crystal, symmetry, theory, result
Fe2Se, "Cmcm, orthorhombic", r2SCAN+rVV10, mean Bader basin volume V_Bader of Fe 12.0 Å3; mean Bader basin volume V_Bader of Se 26.2 Å3
La(SeO3)F, "P2_1/m, monoclinic", DFT-r2SCAN, formation enthalpy -2.54 eV/atom
Ba8Ag2P, C2/m, DFT-r2SCAN, average Ba Bader charge 0.68 e; average Ag Bader charge -1.74 e; average P Bader charge -1.93 e
C20H20N2O8, "P-1, triclinic", r2SCAN+rVV10, mean Bader basin volume V_Bader of C 9.2 Å3; mean Bader basin volume V_Bader of H 5.0 Å3; mean Bader basin volume V_Bader of O 17.7 Å3; mean Bader basin volume V_Bader of N 12.6 Å3